- In2Al5As5Sb2 (space group R3m): HISS+SOC calculated energy band gap 1.32 eV
- AlVO4 (space group F-43m), +2% biaxial strain in the (001) plane: DFT (LDA) calculated energy band gap 3.22 eV
- SnGeSiO6 (space group P312), -4.5% biaxial strain in the (0001) plane, other dimensions held: hybrid DFT (HSE06) calculated energy band gap 5.74 eV
- Ba2Cd3Ge (space group R-3m): AM05 calculated energy band gap 0.00 eV
- BaSrCaFeSe6 (space group F-43m): DFT (r2SCAN) calculated energy band gap 0.00 eV
- WNbRuNi (space group P-1): DFT (r2SCAN) calculated energy band gap 0.00 eV
- Zr4Fe2Pd2Bi3Sb (space group C2), on the lattice of Zr4Fe2Ni2Bi3Sb: LDA+U calculated energy band gap 0.70 eV
- Ra3SrO4 (space group Cmmm): hybrid DFT (HSE06) calculated energy band gap 3.11 eV
- Sr2CdMoO6 (space group I4/m): hybrid DFT (HSE06) calculated energy band gap 3.82 eV
- TiRhZn (space group P4mm): PBEsol+DMFT calculated energy band gap 0.00 eV
- BaCd3Se4 (space group P63/mmc): r²SCAN+D4 calculated energy band gap 1.02 eV
- CoCuAl (space group I4mm), -2.4% uniaxial strain along [110]: hybrid DFT (HSE06) calculated energy band gap 0.00 eV